First-principles data

AuMg3Pd5Zn3 (No. 44) / optB88-vdW (remark: doubtful: it includes the strain energy of another functional's geometry) / enthalpy of mixing ΔH_mix from the I4/mmm end members MgPd2Zn and MgAu2Zn 2.369 meV/atom
Mg3Pd2Au4Zn3 (Imm2) / HSE06 hybrid DFT (remark: doubtful: the cell and its end members may not have kept one structure) / enthalpy of mixing ΔH_mix from the I4/mmm end members MgPd2Zn and MgAu2Zn 4.983 meV/atom